At the rev-vdW-DF2 level, an ordered monolayer of the phosphonic acid C11H23O3P (R-PO(OH)2 → RPO3H* + H*, R = undec-10-enyl, H* on a surface anion) on bare monoclinic HfO2(-111) (4.58 molecules per nm², 2 per cell) (remark: this kind of calculation missed its lab check; a proton has passed between the heads, so the equation gives their average form) shows a monolayer height, measured from the uncoated surface's highest atom to the molecules' highest atom with H omitted of 15.4 angstrom. According to LAK on r2SCAN geometries, an H atom (neighbours Zn at 1.86 Å (which has 3 O), In at 1.89 Å (5 O); nearest O at 2.38 and 2.48 Å) at an O vacancy holding one H (charge -1; as H on metal; the missing O was bonded to 1 In, 1 Ga and 2 Zn; nearest metals Zn at 1.4 Å, Ga at 1.6 Å, Zn at 2.3 Å, In at 2.4 Å and Ga at 3.4 Å) in amorphous multicomponent oxide with In, Ga and Zn cations in a mole ratio of 1:3:2 (remark: such values missed their lab check, which had only other elements; a learned potential made the glass; it may ionize in a larger cell; metals trap two of the electrons, and in HSE06 such forms are almost never as stable as charge +1) has a ²H quadrupolar coupling constant (C_Q) of 0.044 MHz and an asymmetry η<sub>Q</sub> of the quadrupole coupling tensor of 0.15. At the r2SCAN+SOC + Boltzmann transport with a constant mean free path level, rocksalt lutetium monotelluride (DFT-r2SCAN optimised crystal structure) (remark: the same calculation in r2SCAN missed its lab check; without dispersion, so weakly bound layers or chains may lie too far apart; the lattice has imaginary phonons at 295 K in one or more functionals) shows an effective carrier density derived from the magnitude of the averaged Hall coefficient at 295 K of 2.46 ×10²² cm⁻³ and a μ<sub>Hall</sub>/ℓ (T = 295 K, MFP ℓ in nm) of 2.15 cm²/Vs. At the rev-vdW-DF2 level, H diffusion into the Ru(0001) surface (initial state: most stable surface site, final state: most stable subsurface site down to 2.15 Å, moving atom: the most weakly adsorbed of 9 H per cell (15.7 nm⁻²), others remain adsorbed) (remark: not checked against measurements) shows an overall energy barrier without zero-point correction of 0.97 eV, a ΔZPE‡ of 0.02 eV and a pre-exp. factor (300 °C) of 9e+12 s⁻¹. At the LDA level, tetragonal (P42/nmc) HfO<sub>2</sub>:Sc with Sc at a cation-site fraction of 12.5% and compensating V_O at an O-site fraction of 3.12% (zero pressure, one Hf<sub>28</sub>Sc<sub>4</sub>O<sub>62</sub> SQS) (remark: the same calculation in r2SCAN+rVV10 missed its lab check; the tetragonal cell is distorted, and is tetragonal only on average) shows a total energy difference with respect to the polar Pca2_1 polymorph of 0.4 meV per formula unit. At the LDA level, monoclinic (P21/c) ZrO2 with Y on 6.25% of the cation sites and Ta on 6.25% of the cation sites (stress-free, one quasi-random Zr28Y2Ta2O64 cell) (remark: not checked against measurements) shows a calculated VBM–CBM gap (counting any defect levels) of 3.5 eV. According to a collision-limit estimate on CCSD(T)//PBE0-D3(BJ), the gas-phase reaction Bi(OH) → Bi + OH (remark: not checked against measurements) has an upper-limit estimate of log10(k<sub>∞</sub> / s⁻¹) at T = 200 °C of -13.0, an upper-limit estimate of log10(k<sub>∞</sub> / s⁻¹) at T = 300 °C of -8.1 and an upper-limit estimate of log10(k<sub>∞</sub> / s⁻¹) at T = 400 °C of -4.7. According to PBEsol, a vacancy on the Zn sublattice adjacent to Zn-site In (V<sub>Zn</sub>–In<sub>Zn</sub>) in zinc oxide (ZnO) (minimum-energy geometry along the jump path) (remark: a rival form or path lies close; not checked against measurements) has an Ω<sub>rel</sub> for q = -1 with E<sub>F</sub> at the valence-band maximum of 3.7 Å³ and a defect relaxation volume in charge state -1 at E<sub>F</sub> = E<sub>CBM</sub> of 2.1 Å³. At the rev-vdW-DF2 level, adsorbed H atom on (CH<sub>3</sub>)<sub>3</sub>CN-precovered Mo(110), (CH<sub>3</sub>)<sub>3</sub>CN precoverage 2.9 × 10¹⁴ cm⁻² (slab cell with a surface area of 1.75 nm²) (remark: this method missed its lab check on clean surfaces; the clean surface's cell may differ in width) shows a change in adsorbate binding energy from the clean surface (positive = weakened, negative = strengthened) of -0.06 eV. According to r2SCAN-D4//ωB97X-D3(BJ), gas-phase negative ion formation via e⁻ + Ir(O)H → IrO + H⁻ (remark: not checked against measurements; a ground state's spin is unsure) has a thermochemical onset at 0 K of 2.65 eV. At the HSE06 level, In-site Sr (Sr<sub>In</sub>) in indium phosphide (InP) (remark: a charge may not be stable; not checked against measurements) shows a (+1/0) CTL above the VBM of 0.21 eV, a (+1/0) CTL below the CBM of 1.21 eV, a (0/−1) CTL above the VBM of 0.22 eV and a (0/−1) CTL below the CBM of 1.19 eV. According to optB88-vdW//r2SCAN+rVV10, the reaction O-H* + SiH(NMe2)3 → O-Si(NMe2)3* + H2 (SiH(NMe2)3 = tris(dimethylamino)silane) on OH-terminated amorphous SiO<sub>2</sub> (4.1 OH nm⁻²) (in-plane cell area 1.45 nm²) (remark: r2SCAN+rVV10 missed its lab check on barriers; one patch of a glass that a learned potential made; the slab has a lower form) has a barrier height measured from the adsorbed state of 1.38 eV and a saddle-point energy relative to the isolated reactants of -0.13 eV. According to LAK on r2SCAN geometries, an O atom (bonded to 2 In, 1 Ga and 1 Zn; to 1 In, 1 Ga and 1 Zn without the defect; 2.97 Å from the defect) at interstitial H (charge -1; as a hydroxyl; nearest metals Ga at 2.4 Å, In at 2.5 Å, Zn at 2.6 Å, In at 2.7 Å and Zn at 2.7 Å) in melt-quenched amorphous InGaZnO<sub>4</sub> (quench rate 270 K/ps) (remark: such values missed their lab check; a learned potential made the glass; it may ionize in a larger cell; metals trap two of the electrons, and in HSE06 such forms are almost never as stable as charge +1; includes a lasting rearrangement of the glass; the sign means little, as η is near 1) has a ¹⁷O NMR quadrupolar coupling parameter C_Q of -4.08 MHz. At the r2SCAN+rVV10 level, the reaction RuCpEt(CO)2 → RuC9H10O2* (in which the surface's Si-N bond parts; RuCpEt(CO)2 = dicarbonyl(cyclopentadienyl)(ethyl)ruthenium) at a full inhibitor layer of acetic acid (bound by AcOH + NH2* → C2H3O2* + NH3; 4.3 per nm²) on a-Si<sub>3</sub>N<sub>4</sub> surface bearing 4.3 NH<sub>2</sub> groups and 4.3 NH groups per nm² (in-plane cell area 1.16 nm²) (remark: one patch of a glass that a learned potential made; the slab has a lower form) shows a reacting O-Si distance at the transition state of 2.29 angstrom, a reacting C-N distance at the transition state of 1.53 angstrom and a reacting Si-N distance at the transition state of 1.91 angstrom. At the LAK on r2SCAN geometries level, interstitial H (charge 0; as H on metal; nearest metals Ga at 1.8 Å, Ga at 1.9 Å, Ga at 2.4 Å, Ga at 2.9 Å and Ga at 3.0 Å) in amorphous-phase Ga<sub>2</sub>O<sub>3</sub> (remark: not checked against measurements; a learned potential made the glass; the structure isn't a minimum in HSE06; this form is never the stable one in HSE06) shows an overall ESR hyperfine broadening from In, Ga and H nuclei (standard deviation σ) of 16.5 mT, a square root of the second central moment of the full EPR spectrum due to In, Ga and H hyperfine interactions without the nucleus contributing most of 6.0 mT and an effective fraction of the ~180-atom cell over which the spin is delocalised (participation ratio) of 0.028. According to rev-vdW-DF2 on r2SCAN+rVV10 geometries, one Sb atom on substrate-free monolayer 1H-MoTe<sub>2</sub> with an isolated O_Te point defect in the top Te sublayer (remark: the same calculation in r2SCAN+rVV10 missed its lab check) has an E<sub>b</sub> at the lowest-energy site, relative to the free atom (positive = bound) of 0.57 eV, an energy at the top of the pass-through barrier, relative to the atom far from the sheet of 1.74 eV, a relative energy of the deepest site (zero: adatom on pristine sheet) of 0.00 eV and a saddle-point energy for permeation through the sheet, relative to an adatom on the pristine sheet of 2.32 eV. According to ωB97M-V//ωB97X-D3(BJ), the gas-phase ion-pair dissociation e⁻ + SiF<sub>3</sub>(NH<sub>3</sub>) → SiF<sub>2</sub>(NH<sub>3</sub>)⁺ + F⁻ + e⁻ (remark: not checked against measurements) has a thermochemical onset at 0 K of 8.90 eV. At the PBE0-D3(BJ)//ωB97X-D3(BJ) level, the gas-phase ion-pair formation e⁻ + Zr(NEt2) → Zr⁻ + NEt2⁺ (rearranged) + e⁻ (remark: not checked against measurements; a ground state's spin is unsure; an atom's spin-orbit lowering may be too small) shows a thermochemical onset at 0 K of 8.02 eV. According to transition-state theory on rev-vdW-DF2//r2SCAN+rVV10, the reaction Mo(CO)6 → Mo(CO)5* + CO at a full inhibitor layer of isopropanol (bound by iPrOH + OH* → C3H7O* + H2O; 3.6 per nm²), less one molecule per cell, on amorphous Al2O3 with 7.2 OH per nm² (1.11 nm² cell, gas at 10 Pa) (remark: not checked against measurements; one patch of a glass that a learned potential made; the slab has a lower form; with estimated vibrations) has a log k (base 10, k in s⁻¹) for the surface reaction from the adsorbed state at 250 °C of -3.4. At the r2SCAN+rVV10//rev-vdW-DF2 level, CH<sub>2</sub>NH<sub>2</sub> on the γ-TiAl(110) surface terminated by Al (remark: the same calculation in rev-vdW-DF2 missed its lab check; the slab's lower magnetic state isn't used) shows a ΔE<sub>form</sub> with CH<sub>4</sub>, NH<sub>3</sub> and H<sub>2</sub> gases as the energy reference of 0.70 eV. At the DD-PBE0 on HSE06 geometries level, a native Si interstitial adjacent to In on a lattice site (Si<sub>i</sub>–In<sub>Si</sub>) in silicon (Si) (charge 0, spin 1/2, about Cs symmetry, nucleus: Si with 4 Si at 2.36 to 2.37 Å, 4.72 Å from the atom with the most spin) (remark: probably depends on the cell's size; the isotropic part lacks core polarization) shows an isotropic hyperfine interaction with the ²⁹Si nucleus of -78.3 MHz and an anisotropic ²⁹Si hyperfine constant b (A∥ = a + 2b) of -1.57 MHz. At the r²SCAN level, a single oxygen vacancy with 2 extra H near the amorphous SiO<sub>2</sub>/amorphous InGaZnO<sub>4</sub> heterointerface (model 2) (within non-crystalline InGaZnO<sub>4</sub>, 1.2 Å from interface no. 1) (remark: one site in one model; shallow levels aren't counted; the passivant doesn't stay bonded at the defect; the defect moves or rebonds away from this site) shows a most stable charge state over the full E<sub>F</sub> range of the a-InGaZnO<sub>4</sub> bandgap of 4 e. At the r2SCAN-D4//ωB97X-D3(BJ) level, the gas-phase dissociative electron attachment e⁻ + MnCp2 → MnCp⁻ + Cp (remark: not checked against measurements; a ground state's spin is unsure) shows a thermochemical onset at 0 K of 2.61 eV. According to RPA on r2SCAN's orbitals, one additional Cu atom in an amorphous borosilicate network with four B atoms per 15 Si atoms (q = +1, mean over supercells) (remark: not checked against measurements; the glass is a bond-switching model; from 1 of 2 cells) has a ΔE<sub>m</sub> relative to r2SCAN for migration 10 Å from the lowest site of 0.03 eV. At the HSE06-D3(BJ)//r2SCAN+rVV10 with a CCSD(T) cluster correction level, the etch step (*Si)2GeCl2 + HCl(g) → (*Si)GeCl3 + *SiH (HCl breaking the Ge-Si back bond; once the site has reacted with 1 Cl2) on (100)-(2×1) Si<sub>0.5</sub>Ge<sub>0.5</sub> with one Cl on each dimer atom (bonded neighbors of one Ge in the initial state: Cl (2.14 Å), Cl (2.24 Å), Si (2.37 Å), Si (2.46 Å), lateral cell area 1.22 nm²) (remark: not checked against measurements; includes the strain of a crowded layer; one random arrangement of the alloy) shows an adsorption energy E<sub>ads</sub> prior to reaction, with negative values for exothermic adsorption of -0.18 eV and a reaction energy relative to the separated reactants of -0.79 eV. According to r²SCAN, P-4m2 Si<sub>3</sub>Ge with 7.5×10²⁰ Bi atoms/cm³ occupying 2.08% of the Si positions (ordered alloy, periodic array of neutral dopants, site beside 2 Si and 2 Ge, at the undoped r2SCAN lattice, site symmetry mm2, no spin-orbit coupling) (remark: the same calculation in HSE06 missed its lab check; another form is close in energy, and other methods may prefer it; the sampled k-points may miss some valleys) has a Fermi level position with respect to the valence band edge (E<sub>F</sub> − E<sub>v</sub>) of 0.895 eV, an electron optical mass of 0.449 m₀ and an ω<sub>p</sub> (unscreened) of 1.52 eV. According to PBE0-D3(BJ)//ωB97X-D3(BJ), gaseous CoCl2(NMe3) (name: dichloro(trimethylamine)cobalt) (remark: not checked against measurements; a ground state's spin is unsure) has an adiabatic IE to a weakly bound cationic complex of fragments of 8.65 eV. According to harmonic transition-state theory on RPBE//rev-vdW-DF2, the reaction Cu(Me-amd)* → Cu* + Me-amd* on Cu(111) (Me-amd: N,N'-dimethylacetamidinate) (remark: the saddle has no imaginary mode on a rigid slab) has a log10 of the forward rate constant in s⁻¹ at 200 °C of 11.5, a log10 of the forward rate constant in s⁻¹ at 300 °C of 11.7, a log10 of the forward rate constant in s⁻¹ at 400 °C of 11.9, a log10 of the backward rate constant in site⁻¹ s⁻¹ at 300 °C and unit coverages of 10.5 and a common logarithm of the reaction probability per molecule striking the surface from the gas at 300 °C of 0.0. At the HSE06 on r2SCAN geometries level, an O atom (bonded to 1 In and 3 Zn; 2.50 Å from the defect) at an O vacancy holding one H (charge -1; as H on metal; the missing O was bonded to 1 In and 3 Zn; nearest metals Zn at 1.5 Å, Zn at 1.8 Å, In at 2.0 Å, Zn at 2.5 Å and Zn at 3.1 Å) in amorphous In-Zn oxide (In:Zn = 1:3) (remark: such values missed their lab check; a learned potential made the glass; it may ionize in a larger cell; metals trap two of the electrons, and in HSE06 such forms are almost never as stable as charge +1) shows a ¹⁷O NMR quadrupolar coupling parameter C_Q of 2.64 MHz. According to r²SCAN, rock salt GaN with Ca on 8.33% of the cation sites and Ge on 8.33% of the cation sites (stress-free, one quasi-random Ga40Ca4Ge4N48 cell) (remark: not checked against measurements) has a unit-cell edge length a of 4.281 angstrom. At the a collision-limit estimate on r2SCAN-D4//PBE0-D3(BJ) level, the gas-phase reaction ZrCl2(NMe2)2 → ZrCl2(NMe2) + NMe2 (remark: not checked against measurements) shows an upper-limit estimate of log10(k<sub>∞</sub> / s⁻¹) at T = 200 °C of -19.4, an upper-limit estimate of log10(k<sub>∞</sub> / s⁻¹) at T = 300 °C of -12.7 and an upper-limit estimate of log10(k<sub>∞</sub> / s⁻¹) at T = 400 °C of -7.9. At the rev-vdW-DF2 on r2SCAN+rVV10 geometries level, lone Cu atom on a substrate-free pristine GaSe single layer (remark: not checked against measurements) shows an out-of-plane migration barrier through the layer, starting at the deepest site of 0.77 eV.